formula; space group; case; method; remark; result
ordered In0.25Al0.75P; Cm, No. 8; -; mBEEF; doubtful: it includes the strain energy of another functional's geometry; formation energy from the elements -0.63 eV atom⁻¹
Mg4In2N (110) surface; I41/amd, No. 141; slab thickness = 4.6 Å; r2SCAN+rVV10; -; E_surf 1.10 J/m2